Task: estimate the DFT-PBEsol result for cubic RuBaO3 (external pressure of 12 GPa) (remark: doubtful).
Answer: v_L (polycrystal) 6.846 km s⁻¹, isotropic aggregate V_S 3.594 km s⁻¹ and Debye characteristic temperature from elastic data 525.0 K

Task: estimate the DFT-PBEsol result for Bi2SmO4Cl (P4/mmm, no. 123).
Answer: total magnetic moment per atom 0.6 μB/atom

Task: estimate the DFT-PBEsol result for ordered Au4AgIn0.5Ga0.5 (C2/m, no. 12) (Immm ordering).
Answer: near-Fermi-level density of states (DOS, window half-width ≈ 0.4 eV) 0.303 states/eV per atom and ΔE vs. C2/m order -0.687 meV per atom

Task: estimate the r²SCAN+D4 result for C6H8S4 (P1, no. 1) (external pressure of 4 GPa).
Answer: reciprocal of the direction-averaged inverse hole effective mass 2.350 mₑ

Q: What does HSE06+D3 give for Zr3Br2Cl4 (P3m1)?
A: The average volume per atom is 23 Å³/atom.

Q: What does MACE-MPA-0 (machine-learned potential) give for MnCo2Ga3 (P4/mmm)?
A: The shear modulus (VRH average) is 59.79 GPa, the E_VRH is 155.3 GPa, the elastic stiffness constant C11 is 202.7 GPa, the elastic stiffness constant C12 is 93.15 GPa, the elastic stiffness constant C13 is 110.4 GPa and the elastic stiffness constant C33 is 138.7 GPa.

Q: What does AM05 give for RuMnCaGe2 (I-4m2, no. 119) (two-up, one-down spin sequence)?
A: The total magnetic moment per atom is 0.2 μB/atom.

Task: estimate the BLYP result for LaMnSi (P4/nmm).
Answer: theoretical bandgap 0.0 eV

Q: What does MACE-MPA-0 (machine-learned potential) give for CsScSe2O8 (P-3m1, no. 164)?
A: The lowest ω_opt(Γ) (< 0 if imaginary) is -71.15 cm^-1.

Task: estimate the DFT-r2SCAN result for Ni5CoFe (Imm2, no. 44).
Answer: near-Fermi-level density of states (DOS, window half-width ≈ 0.2 eV) 0.996 states/eV per atom, spin polarization near E_F -71.13 % and max. atomic spin moment m_s 2.876 μB

Q: What does DFT-HSE06 give for Pb2B2SiO7 (P-421m) (on the lattice of Ca2B2SiO7)?
A: The theoretical direct band gap is 4.649 eV.

Q: What does r²SCAN+rVV10 give for MnI3 (P63/mcm)?
A: The crystallographic density D_x is 5.209 g/cc, the mean NN distance is 2.785 Å, the unit-cell edge length a is 6.919 Å, the c-axis lattice parameter is 6.699 Å and the average distance from the Mn site to its 6 nearest neighbors is 2.785 Å.

Q: What does DFT-r2SCAN give for Ba2Au6SiGe (P4mm) (at 6 GPa)?
A: The (V − V_0)/V_0 is -6.947 %.

Q: What does DFT-r2SCAN give for Mg2Pb3Se5 (R-3m, no. 166) (in the unit cell of Pb3Cd2Se5)?
A: The mean NN distance is 2.959 Å and the average distance from the Mg site to its 6 nearest neighbors is 2.858 Å.

Q: What does r²SCAN+D3(BJ) give for WSn2S4Se2 (P3m1) (on the lattice of WV2S4Se2)?
A: The theoretical bandgap is 0.0 eV.

Q: What does r²SCAN0 give for Au2MgSiSe4 (I-42m, no. 121)?
A: The theoretical direct band gap is 1.763 eV.